DFT results

an As dangling bond (backed by one Al, one Ga and one In) with added H near the interface of Al2O3 on As-terminated In0.5Ga0.5As(001), 0.8 Å into the In0.5Ga0.5As from interface 2, the lower As-terminated (001) face of In0.5Ga0.5As against Al2O3 | HSE06 (remark: one site in one model; the defect moves or rebonds away from this site; a lower structure may be missing; not checked against measurements) | binding energy (positive if bound) relative to interstitial H 9.1 Å into the In0.5Ga0.5As (Fermi level at the VBM of In0.5Ga0.5As) 0.40 eV | binding energy (positive if bound) relative to interstitial H 9.1 Å into the In0.5Ga0.5As (Fermi level at mid-gap of In0.5Ga0.5As) 0.92 eV